Relaxed structures from a DFT study of interstitial C at the Lomer edge dislocation in Ge (Fd-3m)

They can include metastable forms and reference structures, such as a clean host or a free molecule. Learned potentials proposed many of the starting structures, and made any amorphous part.

The defect in the dipole's cell (CGe560), relaxed in r2SCAN:
561
Lattice="19.962 -20.1924 -2.0262 19.9653 20.1924 1.9898 0 0 16.0607" pbc="T T T"
Ge 20.021 -18.039 -0.02
Ge 18.138 -16.558 -0.019
Ge 22.132 -16.597 -0.022
Ge 20.48 -12.276 -0.019
Ge 24.494 -12.28 -0.024
Ge 16.575 -12.215 -0.016
Ge 12.654 -12.077 -0.01
Ge 26.568 -10.862 -0.026
Ge 10.643 -10.751 -0.01
Ge 14.659 -10.758 -0.013
Ge 18.552 -10.796 -0.017
Ge 22.494 -10.827 -0.022
Ge 8.653 -6.763 -0.008
Ge 12.65 -6.764 -0.012
Ge 16.529 -6.601 -0.014
Ge 20.409 -6.487 -0.02
Ge 24.444 -6.457 -0.023
Ge 32.696 -6.355 -0.029
Ge 28.583 -6.347 -0.027
Ge 10.651 -5.468 -0.01
Ge 6.788 -5.256 -0.008
Ge 14.517 -5.258 -0.012
Ge 18.37 -5.052 -0.017
Ge 22.358 -5.032 -0.02
Ge 26.438 -4.982 -0.024
Ge 34.828 -4.968 -0.032
Ge 30.654 -4.849 -0.028
Ge 9.405 -1.305 -0.01
Ge 11.9 -1.306 -0.011
Ge 28.13 -1.182 -0.024
Ge 5.63 -0.818 -0.005
Ge 15.673 -0.816 -0.016
Ge 1.586 -0.744 -0.003
Ge 19.725 -0.725 -0.018
Ge 37.451 -0.695 -0.036
Ge 23.811 -0.641 -0.02
Ge 33.288 -0.576 -0.033
Ge 32.296 2.549 1.933
Ge 19.669 -19.446 1.989
Ge 22.32 -15.163 1.986
Ge 18.337 -15.139 1.988
Ge 20.379 -13.704 1.987
Ge 24.414 -13.747 1.983
Ge 16.491 -13.599 1.983
Ge 10.648 -9.416 1.998
Ge 14.665 -9.418 1.994
Ge 18.56 -9.398 1.99
Ge 22.501 -9.373 1.985
Ge 26.573 -9.36 1.984
Ge 30.619 -9.36 1.983
Ge 8.635 -8.092 2
Ge 12.662 -8.094 1.996
Ge 16.592 -7.973 1.993
Ge 20.493 -7.919 1.987
Ge 24.509 -7.928 1.984
Ge 28.594 -7.856 1.987
Ge 10.655 -4.167 1.997
Ge 6.877 -3.894 1.998
Ge 14.435 -3.896 1.995
Ge 18.199 -3.63 1.987
Ge 22.206 -3.58 1.976
Ge 26.327 -3.534 1.999
Ge 34.964 -3.508 1.979
Ge 30.736 -3.399 2.043
Ge 8.881 -2.593 1.997
Ge 12.428 -2.594 1.997
Ge 5.194 -2.215 2.003
Ge 16.117 -2.214 1.991
Ge 20.082 -2.143 1.985
Ge 24.14 -2.093 1.978
Ge 37.146 -2.115 1.974
Ge 32.991 -2.003 1.99
Ge 8.269 1.97 2.001
Ge 13.019 1.97 1.994
Ge 4.091 2.111 2.004
Ge 17.187 2.117 1.99
Ge 21.203 2.178 1.987
Ge 36.021 2.21 1.968
Ge 25.04 2.336 2.029
Ge 10.642 3.233 1.997
Ge 6.292 3.49 2.001
Ge 14.987 3.494 1.995
Ge 19.095 3.61 1.991
Ge 23.011 3.742 2.019
Ge 34.317 3.87 1.953
Ge 26.768 3.97 2.015
Ge 30.599 4.208 1.982
Ge 8.62 7.814 1.999
Ge 12.675 7.814 1.997
Ge 16.758 7.917 1.994
Ge 20.756 7.945 1.994
Ge 24.659 8.006 1.987
Ge 28.593 8.122 1.983
Ge 10.649 9.316 1.998
Ge 14.689 9.33 1.996
Ge 18.747 9.385 1.994
Ge 22.687 9.421 1.987
Ge 26.589 9.444 1.985
Ge 24.741 13.594 1.983
Ge 16.838 13.735 1.994
Ge 20.864 13.709 1.989
Ge 22.902 15.142 1.987
Ge 18.922 15.162 1.99
Ge 28.782 2.698 2.057
Ge 28.459 -2.179 2.15
Ge 20.035 -18.038 3.996
Ge 18.156 -16.554 3.997
Ge 22.141 -16.595 3.993
Ge 20.481 -12.276 3.995
Ge 24.494 -12.281 3.991
Ge 16.574 -12.221 3.993
Ge 12.658 -12.075 4.008
Ge 26.567 -10.864 3.991
Ge 14.663 -10.756 4.003
Ge 18.55 -10.799 3.995
Ge 22.494 -10.827 3.993
Ge 10.647 -10.748 4.008
Ge 8.653 -6.76 4.006
Ge 12.651 -6.762 4.002
Ge 16.53 -6.6 3.999
Ge 20.408 -6.485 3.991
Ge 24.434 -6.466 3.996
Ge 32.704 -6.373 4.016
Ge 28.578 -6.346 4
Ge 10.652 -5.466 4.004
Ge 6.788 -5.254 4.006
Ge 14.517 -5.257 4.002
Ge 18.369 -5.05 3.995
Ge 22.354 -5.025 3.988
Ge 26.418 -4.987 4.012
Ge 34.825 -4.968 3.989
Ge 30.67 -4.877 4.042
Ge 9.405 -1.306 4.005
Ge 11.898 -1.307 4.004
Ge 5.633 -0.818 4.01
Ge 15.664 -0.819 3.998
Ge 1.596 -0.744 4.012
Ge 19.7 -0.739 3.994
Ge 23.74 -0.69 3.99
Ge 37.478 -0.693 3.98
Ge 27.829 -0.552 3.97
Ge 33.367 -0.562 3.988
Ge 7.863 0.555 4.008
Ge 13.433 0.556 4
Ge 3.753 0.694 4.012
Ge 17.539 0.699 3.997
Ge 21.582 0.759 3.987
Ge 35.595 0.817 3.981
Ge 25.589 0.851 3.964
Ge 29.346 1.32 3.991
Ge 31.831 1.31 3.982
Ge 10.644 4.767 4.005
Ge 6.428 4.951 4.008
Ge 14.858 4.954 4.003
Ge 18.919 5.042 4
Ge 22.86 5.121 4.026
Ge 34.438 5.244 3.966
Ge 26.724 5.323 4.013
Ge 30.606 5.497 3.996
Ge 8.59 6.296 4.007
Ge 12.697 6.297 4.005
Ge 16.828 6.452 4.002
Ge 20.831 6.535 4.014
Ge 24.712 6.654 4.006
Ge 28.608 6.798 3.995
Ge 32.604 6.788 3.991
Ge 14.699 10.828 4.007
Ge 18.756 10.832 4.003
Ge 22.694 10.812 3.995
Ge 26.595 10.782 3.992
Ge 24.669 12.227 3.993
Ge 12.689 12.332 4.012
Ge 16.755 12.272 4.004
Ge 20.764 12.285 3.997
Ge 19.103 16.597 3.997
Ge 23.085 16.56 3.994
Ge 21.204 18.04 3.995
Ge 19.674 -19.445 6.005
Ge 22.323 -15.163 6.002
Ge 18.342 -15.136 6.005
Ge 20.383 -13.703 6.003
Ge 24.416 -13.748 5.999
Ge 16.507 -13.583 6.009
Ge 10.651 -9.41 6.012
Ge 14.669 -9.414 6.009
Ge 18.558 -9.402 6.005
Ge 22.497 -9.376 6.003
Ge 26.57 -9.363 6.001
Ge 30.616 -9.362 6
Ge 8.637 -8.087 6.014
Ge 12.665 -8.091 6.01
Ge 16.594 -7.97 6.007
Ge 20.491 -7.92 6.001
Ge 24.503 -7.933 6.004
Ge 28.588 -7.857 6.004
Ge 10.65 -4.167 6.012
Ge 6.875 -3.894 6.014
Ge 14.428 -3.898 6.011
Ge 18.183 -3.634 6.004
Ge 22.165 -3.597 6.001
Ge 26.278 -3.498 6
Ge 34.951 -3.5 5.993
Ge 30.623 -3.265 5.996
Ge 8.878 -2.592 6.012
Ge 12.423 -2.595 6.012
Ge 5.193 -2.214 6.018
Ge 16.107 -2.215 6.007
Ge 20.06 -2.148 6.003
Ge 24.081 -2.108 6
Ge 37.143 -2.111 5.988
Ge 28.243 -1.968 5.986
Ge 32.975 -1.983 5.995
Ge 8.272 1.969 6.016
Ge 13.022 1.968 6.009
Ge 4.097 2.111 6.02
Ge 17.194 2.114 6.005
Ge 21.215 2.16 6
Ge 25.158 2.231 5.991
Ge 36.047 2.218 5.987
Ge 28.82 2.61 5.999
Ge 32.37 2.596 5.991
Ge 10.645 3.232 6.012
Ge 6.296 3.49 6.016
Ge 14.992 3.492 6.009
Ge 19.109 3.603 6.004
Ge 23.079 3.661 6
Ge 26.824 3.927 5.996
Ge 34.369 3.903 5.99
Ge 30.602 4.177 5.992
Ge 8.619 7.812 6.016
Ge 12.676 7.812 6.014
Ge 16.76 7.915 6.011
Ge 20.754 7.951 6.017
Ge 24.659 8.016 6.01
Ge 28.599 8.124 6.002
Ge 10.648 9.314 6.016
Ge 14.69 9.327 6.014
Ge 18.745 9.388 6.015
Ge 22.686 9.426 6.007
Ge 26.593 9.446 6.002
Ge 24.741 13.599 5.998
Ge 16.835 13.74 6.01
Ge 20.862 13.714 6.003
Ge 22.901 15.145 6.001
Ge 18.92 15.165 6.005
Ge 20.035 -18.038 8.013
Ge 18.156 -16.554 8.013
Ge 22.141 -16.595 8.01
Ge 20.479 -12.278 8.013
Ge 24.492 -12.283 8.007
Ge 16.575 -12.218 8.023
Ge 12.658 -12.075 8.013
Ge 26.565 -10.868 8.005
Ge 14.663 -10.756 8.015
Ge 18.551 -10.796 8.018
Ge 22.491 -10.83 8.009
Ge 10.647 -10.748 8.017
Ge 8.652 -6.76 8.023
Ge 12.649 -6.763 8.019
Ge 16.526 -6.601 8.017
Ge 20.399 -6.492 8.01
Ge 24.433 -6.457 8.007
Ge 28.564 -6.327 8.004
Ge 32.67 -6.333 8.001
Ge 10.65 -5.466 8.021
Ge 6.787 -5.254 8.022
Ge 14.514 -5.258 8.019
Ge 18.364 -5.051 8.013
Ge 22.342 -5.034 8.01
Ge 26.41 -4.965 8.006
Ge 34.815 -4.963 7.999
Ge 30.617 -4.8 8.002
Ge 9.404 -1.306 8.021
Ge 11.897 -1.308 8.02
Ge 5.635 -0.818 8.026
Ge 15.663 -0.819 8.015
Ge 1.599 -0.744 8.028
Ge 19.697 -0.742 8.013
Ge 23.737 -0.691 8.01
Ge 37.483 -0.692 7.995
Ge 27.83 -0.557 8.005
Ge 33.377 -0.559 7.999
Ge 7.864 0.555 8.024
Ge 13.432 0.556 8.017
Ge 3.755 0.694 8.028
Ge 17.538 0.698 8.013
Ge 21.58 0.754 8.01
Ge 25.602 0.837 8.008
Ge 35.605 0.822 7.996
Ge 29.351 1.319 8.002
Ge 31.843 1.31 8.002
Ge 10.646 4.764 8.021
Ge 6.429 4.95 8.024
Ge 14.862 4.951 8.017
Ge 18.929 5.034 8.012
Ge 22.899 5.074 8.009
Ge 26.74 5.284 8.004
Ge 34.461 5.266 8
Ge 30.604 5.479 8.001
Ge 8.591 6.293 8.022
Ge 12.7 6.293 8.019
Ge 16.837 6.444 8.015
Ge 20.858 6.508 8.011
Ge 24.73 6.631 8.006
Ge 28.61 6.785 8.004
Ge 32.601 6.779 8
Ge 14.703 10.819 8.029
Ge 18.75 10.842 8.015
Ge 22.691 10.823 8.008
Ge 26.596 10.789 8.005
Ge 24.67 12.231 8.006
Ge 12.694 12.317 8.038
Ge 16.75 12.277 8.018
Ge 20.76 12.292 8.011
Ge 19.099 16.598 8.013
Ge 23.084 16.561 8.01
Ge 21.203 18.042 8.01
Ge 19.669 -19.446 10.02
Ge 22.319 -15.163 10.019
Ge 18.336 -15.139 10.024
Ge 20.378 -13.705 10.021
Ge 24.413 -13.748 10.015
Ge 16.491 -13.597 10.033
Ge 10.647 -9.416 10.027
Ge 14.665 -9.417 10.024
Ge 18.56 -9.396 10.025
Ge 22.498 -9.375 10.015
Ge 26.57 -9.363 10.009
Ge 30.616 -9.362 10.004
Ge 8.635 -8.092 10.029
Ge 12.661 -8.094 10.026
Ge 16.591 -7.972 10.025
Ge 20.493 -7.916 10.023
Ge 24.504 -7.931 10.011
Ge 28.589 -7.857 10.003
Ge 10.65 -4.167 10.029
Ge 6.875 -3.895 10.031
Ge 14.428 -3.897 10.027
Ge 18.183 -3.635 10.022
Ge 22.166 -3.597 10.018
Ge 26.278 -3.498 10.013
Ge 34.951 -3.499 10.005
Ge 30.623 -3.265 10.009
Ge 8.878 -2.592 10.029
Ge 12.423 -2.595 10.028
Ge 5.193 -2.214 10.034
Ge 16.107 -2.214 10.023
Ge 20.06 -2.148 10.023
Ge 24.082 -2.108 10.02
Ge 37.143 -2.111 10.001
Ge 28.243 -1.967 10.025
Ge 32.975 -1.982 10.003
Ge 8.272 1.969 10.032
Ge 13.022 1.968 10.025
Ge 4.097 2.111 10.036
Ge 17.194 2.113 10.021
Ge 21.215 2.161 10.02
Ge 25.158 2.231 10.024
Ge 36.047 2.218 10.006
Ge 28.82 2.611 10.006
Ge 32.37 2.596 10.013
Ge 10.645 3.231 10.028
Ge 6.296 3.49 10.032
Ge 14.993 3.491 10.025
Ge 19.108 3.604 10.022
Ge 23.079 3.661 10.019
Ge 26.823 3.927 10.012
Ge 34.369 3.903 10.01
Ge 30.602 4.177 10.01
Ge 8.618 7.808 10.03
Ge 12.677 7.808 10.027
Ge 16.767 7.906 10.022
Ge 20.754 7.951 10.004
Ge 24.659 8.015 10.002
Ge 28.599 8.125 10.005
Ge 10.648 9.309 10.028
Ge 14.7 9.311 10.025
Ge 18.746 9.386 10.013
Ge 22.686 9.426 10.008
Ge 26.593 9.446 10.008
Ge 24.739 13.599 10.014
Ge 16.829 13.742 10.024
Ge 20.859 13.714 10.02
Ge 22.899 15.145 10.017
Ge 18.916 15.166 10.021
Ge 20.02 -18.039 12.029
Ge 18.137 -16.558 12.03
Ge 22.132 -16.597 12.026
Ge 20.48 -12.275 12.028
Ge 24.493 -12.281 12.022
Ge 16.575 -12.215 12.033
Ge 12.653 -12.077 12.031
Ge 26.567 -10.863 12.019
Ge 10.642 -10.751 12.035
Ge 14.659 -10.757 12.032
Ge 18.552 -10.796 12.031
Ge 22.494 -10.826 12.024
Ge 8.652 -6.763 12.037
Ge 12.649 -6.764 12.034
Ge 16.529 -6.6 12.033
Ge 20.409 -6.483 12.031
Ge 24.435 -6.464 12.02
Ge 32.705 -6.373 11.986
Ge 28.578 -6.345 12.007
Ge 10.65 -5.468 12.036
Ge 6.788 -5.256 12.038
Ge 14.515 -5.258 12.034
Ge 18.368 -5.05 12.031
Ge 22.355 -5.024 12.033
Ge 26.42 -4.985 12.003
Ge 34.827 -4.971 12.006
Ge 30.671 -4.877 11.962
Ge 9.404 -1.306 12.037
Ge 11.897 -1.307 12.036
Ge 5.633 -0.818 12.042
Ge 15.664 -0.818 12.031
Ge 1.596 -0.744 12.044
Ge 19.7 -0.739 12.032
Ge 23.74 -0.689 12.03
Ge 37.478 -0.693 12.009
Ge 27.828 -0.551 12.043
Ge 33.367 -0.562 12.009
Ge 7.863 0.555 12.04
Ge 13.433 0.556 12.033
Ge 3.753 0.694 12.043
Ge 17.539 0.699 12.03
Ge 21.581 0.759 12.033
Ge 35.595 0.817 12.011
Ge 29.345 1.32 12.013
Ge 31.831 1.309 12.021
Ge 10.644 4.765 12.036
Ge 6.427 4.95 12.04
Ge 14.859 4.952 12.032
Ge 18.921 5.039 12.027
Ge 22.86 5.122 11.992
Ge 34.438 5.245 12.032
Ge 26.724 5.323 11.996
Ge 30.605 5.498 12.007
Ge 8.589 6.293 12.038
Ge 12.698 6.293 12.034
Ge 16.831 6.446 12.032
Ge 20.832 6.535 12.008
Ge 24.712 6.654 12.006
Ge 28.608 6.799 12.013
Ge 32.604 6.789 12.01
Ge 14.704 10.818 12.021
Ge 18.757 10.831 12.025
Ge 22.694 10.812 12.021
Ge 26.594 10.782 12.018
Ge 24.669 12.227 12.02
Ge 12.695 12.317 12.015
Ge 16.755 12.27 12.027
Ge 20.764 12.285 12.024
Ge 19.099 16.598 12.029
Ge 23.084 16.56 12.026
Ge 21.203 18.042 12.026
Ge 25.589 0.852 12.052
Ge 28.465 -2.176 13.861
Ge 28.782 2.7 13.947
Ge 19.654 -19.449 14.035
Ge 22.319 -15.163 14.033
Ge 18.335 -15.139 14.036
Ge 20.378 -13.705 14.034
Ge 24.414 -13.747 14.029
Ge 16.498 -13.59 14.039
Ge 10.647 -9.416 14.043
Ge 14.664 -9.418 14.04
Ge 18.56 -9.398 14.038
Ge 22.501 -9.372 14.032
Ge 26.573 -9.36 14.027
Ge 30.619 -9.36 14.022
Ge 8.634 -8.093 14.045
Ge 12.661 -8.094 14.041
Ge 16.591 -7.973 14.039
Ge 20.493 -7.919 14.035
Ge 24.509 -7.928 14.03
Ge 28.594 -7.855 14.02
Ge 10.654 -4.167 14.043
Ge 6.876 -3.896 14.045
Ge 14.434 -3.896 14.042
Ge 18.199 -3.629 14.038
Ge 22.207 -3.58 14.043
Ge 26.329 -3.53 14.015
Ge 34.966 -3.51 14.018
Ge 30.739 -3.401 13.961
Ge 8.88 -2.594 14.044
Ge 12.428 -2.595 14.043
Ge 5.194 -2.215 14.048
Ge 16.116 -2.215 14.038
Ge 20.082 -2.143 14.04
Ge 24.14 -2.092 14.042
Ge 37.146 -2.117 14.015
Ge 32.992 -2.005 14.006
Ge 8.268 1.97 14.047
Ge 13.019 1.969 14.041
Ge 17.187 2.117 14.037
Ge 21.203 2.176 14.034
Ge 36.021 2.209 14.025
Ge 25.039 2.337 13.988
Ge 10.642 3.232 14.044
Ge 6.292 3.49 14.047
Ge 14.988 3.493 14.041
Ge 19.097 3.608 14.038
Ge 23.01 3.742 14
Ge 34.318 3.87 14.046
Ge 26.767 3.971 13.993
Ge 30.599 4.209 14.02
Ge 8.619 7.813 14.044
Ge 12.675 7.812 14.04
Ge 16.759 7.916 14.037
Ge 20.756 7.945 14.027
Ge 24.659 8.006 14.026
Ge 28.593 8.122 14.025
Ge 10.648 9.314 14.041
Ge 14.69 9.328 14.037
Ge 18.748 9.384 14.034
Ge 22.687 9.421 14.029
Ge 26.589 9.444 14.026
Ge 24.741 13.595 14.029
Ge 16.838 13.735 14.035
Ge 20.864 13.71 14.034
Ge 22.902 15.143 14.032
Ge 18.922 15.163 14.034
Ge 4.09 2.111 14.051
Ge 32.296 2.55 14.069
C 27.261 0.415 16.03
Ge 13.437 0.556 16.047
Ge 17.55 0.702 16.044
Ge 21.616 0.771 16.041
Ge 35.552 0.808 16.027
Ge 25.502 1.093 16.038
Ge 31.618 1.209 16.031
Ge 28.949 1.48 16.031
Ge 14.857 4.955 16.047
Ge 18.916 5.044 16.043
Ge 22.865 5.113 16.039
Ge 26.724 5.293 16.035
Ge 34.444 5.259 16.03
Ge 30.594 5.502 16.032
Ge 12.696 6.297 16.05
Ge 16.826 6.453 16.046
Ge 20.835 6.53 16.042
Ge 24.718 6.642 16.036
Ge 28.594 6.794 16.034
Ge 32.597 6.788 16.03
Ge 14.699 10.828 16.045
Ge 18.756 10.831 16.044
Ge 22.693 10.811 16.038
Ge 26.594 10.78 16.036
Ge 24.669 12.225 16.036
Ge 12.689 12.332 16.042
Ge 16.755 12.272 16.045
Ge 20.764 12.285 16.041
Ge 19.103 16.595 16.043
Ge 23.086 16.559 16.041
Ge 21.205 18.039 16.04
Ge 7.861 0.555 16.054
Ge 3.747 0.693 16.058
Ge 10.643 4.767 16.051
Ge 6.427 4.952 16.054
Ge 8.589 6.296 16.052
